Calculated properties

Scandium-site tantalum (TaSc) (next to 3 C) in C$_{3}$OSc$_{8}$ (R-3m, no. 166) (sublattice concentration 1/16) was studied in DFT-r2SCAN, where its density of electronic states g(E) within roughly 0.4 eV on either side of the Fermi level equals 0.598 states/eV per atom.
Within PET-OMAD-S (machine-learned potential), Cu$_{8}$Ti (I4/mmm, no. 139) (remark: without LO-TO splitting) is found to have a highest Γ-point phonon frequency of 264 cm⁻¹.
Within DFT-r2SCAN, Ca6Cu2N4SO (I4/mmm) is found to have a formation energy of -1.21 eV atom⁻¹.
Within DFT-HSE06, the (100) surface of La2NBi (P4/nmm) (4.8 Å film) (remark: doubtful: this k-mesh is coarse for a metal) is found to have a CBM depth below vacuum of 2.24 eV.
A freestanding sheet of BiScTe$_{3}$ (R3m, no. 160) (1-layer) was studied in PET-OMat-S+D3(BJ) (machine-learned potential), where its formation energy equals -0.24 eV atom⁻¹.
A neutral vacancy on the ruthenium sublattice (VRu) (site 2 of 2) in PdRu$_{3}$Ti$_{8}$ (P4/mmm, no. 123) (supercell size: 48 atoms, reference: pure elements) was studied in rVV10 (remark: doubtful: it includes the strain energy of another functional's geometry), where its defect formation enthalpy ΔH$_{f}$ equals 2.66 eV.
Oxygen-site chlorine (ClO) (site 2 of 4) in CaO$_{4}$Sb (P-1, no. 2) (sublattice concentration 1/16) was studied in DFT-r2SCAN, where its net magnetic moment of the simulation cell (spin only) equals 1 μB and its maximum spin magnetic moment on a single atom equals 0.154 μB.
Within TM, a neutral tellurium-on-yttrium antisite defect (TeY) (next to 3 Se and 3 Te) in Se$_{3}$Te$_{4}$Y$_{8}$Zn (R-3m, no. 166) (supercell size: 32 atoms, reference: pure elements) (remark: doubtful: it includes the strain energy of another functional's geometry) is found to have a defect formation enthalpy ΔH$_{f}$ of 2.14 eV.